Calculated properties

Compound; Symmetry; Method; Result
SnYRbCl₆; P312; r²SCAN+rVV10; "m_e* (DOS) 3.6 m_e; N_c at 300 K 1.7e+20 cm⁻³; E_CB2 − E_CB1 0.06 eV; hole eff. mass 7.4 m_e; density-of-states mass m_d* for holes 7.8 m_e; valence-band effective DOS at 300 K 5.5e+20 cm⁻³"
Sn₂SiS₄; P2₁/c; r²SCAN+rVV10; "m_e* (DOS) 2.1 m_e; N_c at 300 K 7.9e+19 cm⁻³; E_CB2 − E_CB1 0.00 eV; hole eff. mass 1.5 m_e; density-of-states mass m_d* for holes 2.3 m_e; valence-band effective DOS at 300 K 8.9e+19 cm⁻³"
Cs₂PdN₁₂; P2₁/c; DFT (r2SCAN); "m_e* (DOS) 8.6 m_e; N_c at 300 K 6.3e+20 cm⁻³; E_CB2 − E_CB1 0.00 eV; hole eff. mass 9.6 m_e; density-of-states mass m_d* for holes 14 m_e; valence-band effective DOS at 300 K 1.3e+21 cm⁻³"
ZrInAuS₃; Cmcm; DFT (r2SCAN); "m_e* (DOS) 0.98 m_e; N_c at 300 K 2.4e+19 cm⁻³; E_CB2 − E_CB1 0.00 eV; hole eff. mass 0.44 m_e; density-of-states mass m_d* for holes 0.77 m_e; valence-band effective DOS at 300 K 1.7e+19 cm⁻³"
AgFr₂F₄; Cmce; DFT (r2SCAN); "m_e* (DOS) 8.4 m_e; N_c at 300 K 6.1e+20 cm⁻³; gap to the next-higher conduction band in the same spin channel 0.00 eV; ΔE from CBM to opposite-spin CBM 2.99 eV; hole eff. mass 1.5 m_e; density-of-states mass m_d* for holes 1.8 m_e"
Ga₂CaTe₄; Cccm; r²SCAN+rVV10; "m_e* (DOS) 0.23 m_e; N_c at 300 K 2.8e+18 cm⁻³; E_CB2 − E_CB1 1.40 eV; hole eff. mass 0.51 m_e; density-of-states mass m_d* for holes 0.95 m_e; valence-band effective DOS at 300 K 2.3e+19 cm⁻³"
SnCrF₄; I4₁md; r²SCAN+U; "m_e* (DOS) 2.9 m_e; N_c at 300 K 1.2e+20 cm⁻³; gap to the next-higher conduction band in the same spin channel 0.43 eV; ΔE from CBM to opposite-spin CBM 0.73 eV; hole eff. mass 12 m_e; density-of-states mass m_d* for holes 15 m_e"
AgRaF₄; I4/mcm; DFT (r2SCAN); "m_e* (DOS) 14 m_e; N_c at 300 K 1.3e+21 cm⁻³; gap to the next-higher conduction band in the same spin channel 0.00 eV; hole eff. mass 16 m_e; density-of-states mass m_d* for holes 15 m_e; valence-band effective DOS at 300 K 1.5e+21 cm⁻³"
RhCoRbSe₃; P2₁/m; DFT (r2SCAN); "m_e* (DOS) 3.9 m_e; N_c at 300 K 1.9e+20 cm⁻³; gap to the next-higher conduction band in the same spin channel 0.05 eV; hole eff. mass 3.2 m_e; density-of-states mass m_d* for holes 4.7 m_e; valence-band effective DOS at 300 K 2.6e+20 cm⁻³"
RuBi₂Ba₃O₉; P1̄; DFT (r2SCAN); "m_e* (DOS) 1.5 m_e; N_c at 300 K 4.5e+19 cm⁻³; gap to the next-higher conduction band in the same spin channel 0.29 eV; hole eff. mass 0.44 m_e; density-of-states mass m_d* for holes 0.85 m_e; valence-band effective DOS at 300 K 2e+19 cm⁻³"
Li2V3O6; P1; r²SCAN+U; "m_e* (DOS) 21 m_e; N_c at 300 K 2.4e+21 cm⁻³; gap to the next-higher conduction band in the same spin channel 0.06 eV; hole eff. mass 5.1 m_e; density-of-states mass m_d* for holes 7.5 m_e; valence-band effective DOS at 300 K 5.2e+20 cm⁻³"
Sn₂Ag₃Si₃P₆; I4̄3m; DFT (r2SCAN); "m_e* (DOS) 0.98 m_e; N_c at 300 K 2.4e+19 cm⁻³; E_CB2 − E_CB1 0.09 eV; hole eff. mass 0.72 m_e; density-of-states mass m_d* for holes 5.6 m_e; valence-band effective DOS at 300 K 3.3e+20 cm⁻³"
BeZnGe₂N₄; I4̄; DFT (r2SCAN); "m_e* (DOS) 0.26 m_e; N_c at 300 K 3.4e+18 cm⁻³; E_CB2 − E_CB1 0.90 eV; hole eff. mass 0.91 m_e; density-of-states mass m_d* for holes 2.3 m_e; valence-band effective DOS at 300 K 8.9e+19 cm⁻³"
RuRb₂Te₃O₁₂; R3̄m; DFT (r2SCAN); "m_e* (DOS) 7.4 m_e; N_c at 300 K 5e+20 cm⁻³; gap to the next-higher conduction band in the same spin channel 0.00 eV; hole eff. mass 8.0 m_e; density-of-states mass m_d* for holes 10 m_e; valence-band effective DOS at 300 K 8.4e+20 cm⁻³"
chalcopyrite-type LiPN₂; -; DFT (r2SCAN); "m_e* (DOS) 0.45 m_e; N_c at 300 K 7.6e+18 cm⁻³; E_CB2 − E_CB1 2.67 eV; hole eff. mass 1.3 m_e; density-of-states mass m_d* for holes 3.4 m_e; valence-band effective DOS at 300 K 1.6e+20 cm⁻³"
Sn₂AgNaCl₆; R3; r²SCAN+rVV10; "m_e* (DOS) 5.9 m_e; N_c at 300 K 3.6e+20 cm⁻³; E_CB2 − E_CB1 0.17 eV; hole eff. mass 3.5 m_e; density-of-states mass m_d* for holes 3.9 m_e; valence-band effective DOS at 300 K 1.9e+20 cm⁻³"
CdRb₃B₅O₁₀; P2₁/c; DFT (r2SCAN); "m_e* (DOS) 0.59 m_e; N_c at 300 K 1.1e+19 cm⁻³; E_CB2 − E_CB1 0.13 eV; hole eff. mass 6.9 m_e; density-of-states mass m_d* for holes 8.4 m_e; valence-band effective DOS at 300 K 6.2e+20 cm⁻³"
PdFr₂C₂; P3̄m1; DFT (r2SCAN); "m_e* (DOS) 0.98 m_e; N_c at 300 K 2.4e+19 cm⁻³; E_CB2 − E_CB1 0.00 eV; hole eff. mass 0.77 m_e; density-of-states mass m_d* for holes 5.5 m_e; valence-band effective DOS at 300 K 3.3e+20 cm⁻³"
TlLaSnBr6; P-31c; r²SCAN+rVV10; "m_e* (DOS) 26 m_e; N_c at 300 K 3.2e+21 cm⁻³; E_CB2 − E_CB1 0.00 eV; hole eff. mass 0.99 m_e; density-of-states mass m_d* for holes 0.93 m_e; valence-band effective DOS at 300 K 2.3e+19 cm⁻³"
TcMg₂SrN₄; Pmn2₁; DFT (r2SCAN); "m_e* (DOS) 4.5 m_e; N_c at 300 K 2.4e+20 cm⁻³; gap to the next-higher conduction band in the same spin channel 0.00 eV; hole eff. mass 5.3 m_e; density-of-states mass m_d* for holes 9.0 m_e; valence-band effective DOS at 300 K 6.8e+20 cm⁻³"
NaZnAsSe3; P21/m; r²SCAN+rVV10; "m_e* (DOS) 0.50 m_e; N_c at 300 K 8.9e+18 cm⁻³; E_CB2 − E_CB1 0.60 eV; hole eff. mass 0.80 m_e; density-of-states mass m_d* for holes 2.4 m_e; valence-band effective DOS at 300 K 9.3e+19 cm⁻³"
ThYbSi₂O₇; C2; DFT (r2SCAN); "m_e* (DOS) 0.81 m_e; N_c at 300 K 1.8e+19 cm⁻³; E_CB2 − E_CB1 0.81 eV; energy separation between the two highest valence bands 0.01 eV"
BaSi(BO3)2; R-3; DFT (r2SCAN); "m_e* (DOS) 1.8 m_e; N_c at 300 K 6.2e+19 cm⁻³; E_CB2 − E_CB1 0.15 eV; hole eff. mass 3.6 m_e; density-of-states mass m_d* for holes 4.4 m_e; valence-band effective DOS at 300 K 2.3e+20 cm⁻³"
IrCs₂O₂Cl₄; I4/mmm; r²SCAN+rVV10; "m_e* (DOS) 4.7 m_e; N_c at 300 K 2.6e+20 cm⁻³; gap to the next-higher conduction band in the same spin channel 0.64 eV; ΔE from CBM to opposite-spin CBM 0.27 eV; hole eff. mass 24 m_e; density-of-states mass m_d* for holes 11 m_e"